{"compound": "MoSTe", "space_group": "No. 186", "method": "PBE+D3(BJ)", "volume [Å³ per atom]": 20.3}
{"compound": "LaPd2Ge2", "space_group": "I4/mmm", "system": "-3% uniaxial strain along [001]", "measured": "unstrained LaPd2Ge2 (CeAl2Ga2 type, I4/mmm): a = 4.338, c = 10.063 Å", "method": "DFT-r2SCAN", "lattice constant a [Å]": 4.437, "lattice constant c [Å]": 9.825, "density [g/cm³]": 8.532, "mean distance to the nearest neighbour [Å]": 2.664, "shortest distance from La to its first shell of neighbours [Å]": 3.310, "longest distance from La to its first shell of neighbours [Å]": 3.373}
{"compound": "Al4PAsSb2", "space_group": "No. 8", "method": "DFT-PBEsol", "density [g/cm³]": 3.766, "mean distance to the nearest neighbour [Å]": 2.477, "lattice constant a [Å]": 13.73, "lattice constant b [Å]": 4.151, "lattice constant c [Å]": 7.191, "β of the conventional cell [°]": 100.1}
{"compound": "ScAlO3", "space_group": "R32", "method": "DFT-r2SCAN", "mean electron mass [electron masses]": 2.01}
{"compound": "BaCuSF", "space_group": "P4/nmm", "method": "DFT (LDA)", "volume [Å³ per atom]": 17.8}
{"compound": "GaPO4", "space_group": "I-4", "system": "+3.6% uniaxial strain along [110]", "method": "DFT-PBEsol", "mean electron mass [electron masses]": 0.57}
{"compound": "LaOs3Pb2", "space_group": "P6/mmm", "method": "DFT-r2SCAN", "density of states within about 0.2 eV of the Fermi level [states/eV per atom]": 0.891, "spin polarisation near the Fermi level [%]": -29.56, "largest spin moment on one atom [μB]": 0.841}
{"compound": "SiGe", "space_group": "No. 8", "system": "+2% isotropic strain within the (001) plane", "method": "CHGNet 0.3.0 (machine-learned potential)", "volume [Å³ per atom]": 22.4}
{"compound": "SbSeI", "space_group": "Pnma", "system": "+1% uniaxial strain along [100]", "method": "PBEsol+D3(BJ)", "remark": "doubtful: it includes the strain energy of another functional's geometry", "energy relative to the unstrained cell [meV/atom]": 2.255}
{"compound": "Ag2Cd", "space_group": "Immm", "system": "+1.2% biaxial strain in the (001) plane", "method": "DFT-PBE", "lattice constant a [Å]": 3.084, "lattice constant b [Å]": 4.192, "lattice constant c [Å]": 8.867, "density [g/cm³]": 9.507, "mean distance to the nearest neighbour [Å]": 2.946, "shortest distance from Cd to its first shell of neighbours [Å]": 2.946}
{"compound": "Hg2Zn2SeSTe2", "space_group": "P3m1", "system": "+1.5% uniaxial strain along [0001]", "method": "DFT-PBEsol", "energy relative to the unstrained cell [meV/atom]": 1.460, "uniaxial stress, positive in tension [GPa]": 1.195}
{"compound": "Zn2SSe", "space_group": "No. 160", "system": "-0.8% [0001] uniaxial strain", "method": "DFT-PBEsol", "lowest optical phonon at the zone centre (negative if imaginary) [cm⁻¹]": 61.02}
{"compound": "LaYSc2O6", "space_group": "No. 8", "system": "+1% isotropic strain within the (001) plane", "method": "vdW-DF-cx", "theoretical smallest direct gap [eV]": 3.510}
{"compound": "Sc2TaNbO8", "space_group": "No. 3", "method": "MACE-MPA-0+D3(BJ) (machine-learned potential)", "bulk modulus [GPa]": 166}
{"compound": "EuPb3", "space_group": "No. 123", "system": "shear strain of +1.8% between the [110] and [001] directions", "method": "DFT-PBEsol", "mean distance to the nearest neighbour [Å]": 3.402, "shortest distance from Eu to its first shell of neighbours [Å]": 3.402, "longest distance from Eu to its first shell of neighbours [Å]": 3.446}
{"compound": "VZr2CN2", "space_group": "No. 156", "method": "DFT-PBE", "volume [Å³ per atom]": 11.2}
{"compound": "AlGa3N4", "space_group": "Pmm2", "method": "PBE+D3(BJ)", "volume [Å³ per atom]": 15.2}
{"compound": "rhombohedral elemental bismuth", "space_group": "No. 166", "measured": "a = 4.546, c = 11.862 Å (trigonal), density 9.747 g/cm³ (at STP)", "method": "DFT (LDA)", "lattice constant a [Å]": 4.502, "lattice constant c [Å]": 11.49, "density [g/cm³]": 10.32, "mean distance to the nearest neighbour [Å]": 3.064, "shortest distance from Bi to its first shell of neighbours [Å]": 3.064, "longest distance from Bi to its first shell of neighbours [Å]": 3.411}
{"compound": "InGaScAlSe6", "space_group": "No. 146", "method": "SevenNet-l3i5 (machine-learned potential)", "shear modulus (Hill average) [GPa]": 17.44, "Young's modulus (Hill average) [GPa]": 47.71, "elastic constant C11 [GPa]": 89.72, "elastic constant C12 [GPa]": 52.11, "elastic constant C13 [GPa]": 40.98, "elastic constant C33 [GPa]": 94.91}
{"compound": "YSc2InN4", "space_group": "No. 25", "method": "DFT-PBEsol", "volume [Å³ per atom]": 12.3}
{"compound": "Rb2TeF6", "space_group": "No. 225", "method": "PET-OMat-S (machine-learned potential)", "volume [Å³ per atom]": 21.2}
{"compound": "NiY2O4", "space_group": "No. 139", "method": "DFT-r2SCAN", "volume [Å³ per atom]": 12.0}
{"compound": "HgHF", "space_group": "No. 216", "method": "DFT-r2SCAN", "theoretical smallest direct gap [eV]": 1.770}
{"compound": "Mn2Sb2Ga2O9", "space_group": "Pbam", "method": "DFT-r2SCAN", "theoretical gap between filled and empty bands at the mesh's k-points, which can be wider than the band gap (0 if under 0.1 eV) [eV]": 1.01}
{"compound": "GeBiSbTe4", "space_group": "No. 160", "method": "rVV10", "volume [Å³ per atom]": 32.7}
{"compound": "CuAl2 (copper dialuminide)", "space_group": "No. 164", "method": "DFT-PBE", "density of states within about 0.2 eV of the Fermi level [states/eV per atom]": 0.247}
{"compound": "LiSbTe2", "space_group": "R-3m", "system": "-2% biaxial strain in the (0001) plane", "method": "HSE06@PBE", "theoretical band gap [eV]": 1.04}
{"compound": "HfTiBr8", "space_group": "P2", "method": "DFT (LDA)", "remark": "doubtful: it includes the strain energy of another functional's geometry", "energy of formation [eV per atom]": -1.62}
{"compound": "NiSi2", "space_group": "Fm-3m", "system": "at 8 GPa", "method": "PET-MAD-S 1.6 (machine-learned potential)", "lowest optical phonon at the zone centre (negative if imaginary) [cm⁻¹]": 352.4}
{"compound": "PtRuNi2Si4", "space_group": "No. 6", "method": "DFT-PBE", "lattice constant a [Å]": 5.452, "lattice constant b [Å]": 3.190, "lattice constant c [Å]": 6.179, "density [g/cm³]": 8.126, "mean distance to the nearest neighbour [Å]": 2.361, "β of the conventional cell [°]": 90.45}
{"compound": "InAl2As3", "space_group": "No. 44", "method": "DFT-r2SCAN", "shear modulus (Hill average) [GPa]": 38.99, "Young's modulus (Hill average) [GPa]": 98.55}
{"compound": "SnZnO2", "space_group": "No. 187", "method": "DFT-PBE", "energy of formation [eV per atom]": -0.91}